We ran r²SCAN+rVV10 on the reaction Hf-O + H2O → Hf-OH + H-O of one molecule with one Hf-O bond in amorphous HfO2 (at one 1.92 Å bond picked for a low transition state and for a low product, with the attacked Hf bonded to 7 O, and the leaving O to 2 Hf at an angle of 113° to the bond, in the product) (remark: a learned potential made the glass; other bonds change too; the attacked bond doesn't fully break) and found that its partial charge of the attacked hafnium from Bader analysis is 2.66 e, its partial charge (Bader) on the leaving O is -1.31 e, its Bader charge of the oxygen from the molecule is -1.33 e and its Bader charge of the transferred hydrogen is 0.66 e.
When the reaction Hf-O + H2O → Hf-OH + H-O of one molecule with one Hf-O bond in non-crystalline Hf2Si2O5N2 (at one 1.96 Å bond picked for a low product, with the attacked Hf bonded to 6 O, and the leaving O to 2 Hf at an angle of 147° to the bond, before the molecule comes) is calculated with r²SCAN+rVV10 (remark: a learned potential made the glass), the partial charge of the attacked hafnium from Bader analysis is 2.64 e and the partial charge (Bader) on the leaving O is -1.21 e.